Calculations on the recoil ejection of F from the surface of single-layer MoS2 loaded with 2.9 nm⁻² of added F (outermost F atom with 1 F-Mo bond to the surface, 5.591 eV recoil along the outward surface normal, 1.40 nm² cell, 0 K, single trajectory) with r2SCAN molecular dynamics yield a sphere-integrated magnetic moment on the F after 7.44 fs of 0.00 Bohr magnetons, a sphere-integrated magnetic moment on the F after 16.35 fs of 0.00 Bohr magnetons, a sphere-integrated magnetic moment on the F after 27.52 fs of 0.35 Bohr magnetons, a sphere-integrated magnetic moment on the F after 41.04 fs of 0.46 Bohr magnetons and a sphere-integrated magnetic moment on the F after 56.3 fs of 0.53 Bohr magnetons.
Calculations on the recoil ejection of F from the surface of fluorinated monoclinic HfO2(-111), with 18.3 F per nm² (kick along the outward normal to the F atom, which has 1 F-Hf bond to the surface and is outermost, 1.31 nm² cell at 0 K, one trajectory after a recoil of 7.656 eV) with r2SCAN molecular dynamics yield a sphere-integrated magnetic moment on the F after 6.35 fs of 0.00 Bohr magnetons, a sphere-integrated magnetic moment on the F after 13.81 fs of 0.00 Bohr magnetons, a sphere-integrated magnetic moment on the F after 21.24 fs of 0.00 Bohr magnetons, a sphere-integrated magnetic moment on the F after 31.92 fs of 0.23 Bohr magnetons, a sphere-integrated magnetic moment on the F after 44.6 fs of 0.38 Bohr magnetons and a sphere-integrated magnetic moment on the F after 58.98 fs of 0.45 Bohr magnetons.